First-principles data

DFT-PBE gives orthorhombic tridymite (silica) (C222₁, orthorhombic) (uniaxially strained by +1.6% along [100]) (remark: doubtful) a softest optical mode frequency at q = 0 (negative if unstable) of 24.74 cm^-1.